Formula; System; Theory; Remark; Size of its energy difference between the two domains [eV]
a vacancy of O at the 180° domain wall on (100) in polar orthorhombic (Pca21) Hf0.5Zr0.5O2; with the tetragonal pattern reversed and the polar layers in register, cations ordered in planes that alternate along c, charge 0, defect at (0.25, 0.75, 0.25) of the non-polar parent's cell, 3-fold O site, one defect per 51 Å² of wall; PBEsol on r²SCAN+rVV10 geometries; "not checked against measurements; the two domains differ here, though by symmetry they shouldn't"; 0.053